The Sb_Cd defect (site 1 of 4) in Zn2Cd4S5Se [P3m1] (1 in every 12 substituted) was studied in HSE (remark: doubtful: it includes the strain energy of another functional's geometry), where its ΔE_sub equals 3.13 eV.